First-principles data

- B2 AuMg (Pm-3m, no. 221), neutral antisite Mg on the Au sublattice (Mg(Au)), gold-rich, 32 atoms/cell: DFT-PBEsol formation energy 2.17 eV